ZnO (P3m1, #156), neutral oxygen monovacancy (site 1 of 6), supercell size: 36 atoms, chemical potential limit: O-rich; mBEEF (remark: doubtful: it includes the strain energy of another functional's geometry); ΔEf 4.04 eV